First-principles data

amorphous InGaZnO4 of low density (4.75 g/cm³), Ga atom (bonded to 4 O; 3.33 Å from the defect) at an O vacancy (charge +2; the missing O was bonded to 1 In, 1 Ga and 1 Zn; nearest metals Zn at 1.9 Å, In at 2.2 Å, Ga at 2.5 Å, Ga at 3.2 Å and Ga at 3.3 Å) by LAK on r2SCAN geometries (remark: such values missed their lab check; a learned potential made the glass) -> nuclear quadrupole coupling constant C_Q of ⁷¹Ga 29.1 MHz
a single Cu adatom on bare GaAs(110) by r2SCAN+rVV10 (remark: the adatom is metastable, as it's lower once it enters or rearranges the surface) -> minimum adatom–As distance in the ground-state adsorption geometry 2.37 Å, height above the topmost atom of the clean surface at the most stable adsorption site 0.01 Å, Bader charge q in the most favorable site 0.14 e, adatom local spin magnetic moment, magnitude, by Hirshfeld analysis at the energetically most favorable site 0.24 μB
Si(111), with one H on each top Si atom, etch step (*Si)SiHCl2 → *SiH + SiCl2(g) (SiCl2 leaving), 1.15 nm² cell by rev-vdW-DF2//r2SCAN+rVV10 (remark: not checked against measurements) -> reaction energy (to the adsorbed products, before desorption) 1.40 eV
oxygen atom transfer from adsorbed WO((CH3)3CN) to the W(110) surface leaving adsorbed W((CH3)3CN) by rev-vdW-DF2 (remark: this method puts whole depositions too far uphill; a bond is so stretched that an adsorbate may be little more than its pieces; a ligand is bound by another atom than usual) -> ΔE of reaction with adsorbates at infinite separation -0.34 eV
Al(CH3)2ClI* → Al(CH3)ClI* + CH3* on Al-terminated Al3Ta(110) by RPBE//rev-vdW-DF2 (remark: this method puts whole depositions too far uphill) -> ΔE of reaction with adsorbates at infinite separation -0.25 eV
purple gold (AuAl2) (Fm-3m, #225), interstitial N diffusion by RPBE + harmonic transition-state theory on rescaled r2SCAN geometries and vibrations (remark: not checked against measurements) -> common logarithm of the diffusion constant in m² s⁻¹ at 100 °C -11.4, common logarithm of the diffusion constant in m² s⁻¹ at 400 °C -9.5, common logarithm of the diffusion constant in m² s⁻¹ at 800 °C -8.6, Arrhenius activation energy Ea of diffusion at 400 °C 0.32 eV, log10 D0 (D0 in m²/s, T = 400 °C) -7.1
a-InGaZnO (In:Ga:Zn = 5:1:6), Zn atom (bonded to 4 O; 3.29 Å from the defect) at an O vacancy holding one H (charge +1; as H on metal; the missing O was bonded to 1 In, 1 Ga and 1 Zn; nearest metals Zn at 1.8 Å, Ga at 2.0 Å, In at 2.7 Å, Zn at 3.3 Å and Zn at 3.4 Å) by r2SCAN (remark: such values missed their lab check; a learned potential made the glass) -> zinc-67 quadrupolar coupling C_Q 43.0 MHz, EFG asymmetry parameter η 0.53
step NH3* + Cl* → NH2* + HCl* on Mo(110) with a preadsorbed Cl coverage of 5.3 nm⁻², 1.12 nm² of surface per periodic cell by RPBE//rev-vdW-DF2 (remark: the clean surface's value is doubtful) -> difference in gas-referenced transition-state energy between the covered and clean surfaces (covered − clean) 0.61 eV
e + SFCl → F + SCl+ + 2e (dissociative ionization, gas phase) by ωB97M-V//ωB97X-D3(BJ) (remark: not checked against measurements) -> 0 K thermochemical threshold energy 13.17 eV
a-InGaZnO (In:Ga:Zn = 1:3:2), O vacancy (charge +1; the missing O was bonded to 3 In and 1 Ga; nearest metals Ga at 1.8 Å, In at 2.4 Å, In at 2.5 Å, In at 2.6 Å and Zn at 3.0 Å) by HSE06 (remark: not checked against measurements; a learned potential made the glass) -> energy with respect to the mean of the two adjacent charge states (positive means this state is never stable) 0.73 eV
gaseous niobium pentafluoride (NbF5), Nb atom (bonded to 5 F), single molecule in vacuum by PBEsol ΔSCF on r2SCAN+rVV10 geometries (remark: its lab check passed, but lacked some of these elements; less sure for a transition metal in a compound) -> Nb 3d5/2 binding energy shift relative to Nb bonded to 5 Cl in gas-phase NbCl5 2.37 eV
As3La4 (I-43d, #220), crystal structure from r2SCAN by LAK + Boltzmann transport with a constant mean free path (remark: not checked against measurements; without dispersion, so weakly bound layers or chains may lie too far apart) -> [ρ(B) − ρ(0)]/ρ(0) (orbital, B ⊥ J, mean of three axes, Bλ = 100 T nm) 2.5 %, [ρ(B) − ρ(0)]/ρ(0) (orbital, B ⊥ J, mean of three axes, Bλ = 1000 T nm) 68 %, longitudinal orbital MR ratio [ρ(B) − ρ(0)]/ρ(0) at Bℓ = 100 T nm, three-axis mean 1.5 %, longitudinal orbital MR ratio [ρ(B) − ρ(0)]/ρ(0) at Bℓ = 1000 T nm, three-axis mean 15 %
Ti5Ge3 (P63/mcm), r2SCAN structure by r2SCAN with spin–orbit coupling + Boltzmann transport with a constant mean free path (remark: the same calculation in r2SCAN missed its lab check; a component's sign depends on the scattering that is assumed) -> ordinary low-field Hall coefficient RH for B ∥ a at 295 K (negative for electrons) -0.441 ×10⁻¹⁰ m³/C, RH (ordinary, B → 0, B ∥ c, T = 295 K, negative if electron-like) 3.97 ×10⁻¹⁰ m³/C, low-field ordinary Hall constant at 295 K, averaged over field directions (positive if hole-like) 1.03 ×10⁻¹⁰ m³/C
rhombohedral YOF (R-3m), interstitial B by DD-RSH-CAM -> nearest-neighbour B–O distance, charge state +3 1.35 Å, nearest-neighbour B–O distance, charge state +1 1.40 Å, nearest-neighbour B–O distance, charge state 0 1.49 Å, nearest-neighbour B–O distance, charge state -1 1.32 Å, nearest-neighbour B–O distance, charge state -2 1.41 Å, nearest-neighbour B–O distance, charge state -3 1.48 Å
α-quartz silicon dioxide, Zn atom occupying a Si lattice site, spin-polarized, total moment 2 μB at charge state +2 and 1 μB at charge state +1 by r2SCAN (remark: it has rearranged away from the named sites; the same atoms are lower as another defect; the spin is unsure; one charge would lose its carrier to a band; such energies were too low in their lab check) -> vertical emission energy for radiative capture of an electron by the defect in charge state +2 6.29 eV, vertical absorption energy for exciting a valence band electron to the defect at charge +2 0.31 eV
gaseous α-terpinene, name: 1-isopropyl-4-methyl-1,3-cyclohexadiene by ωB97X-D3(BJ) -> zero-point vibrational energy 6.453 eV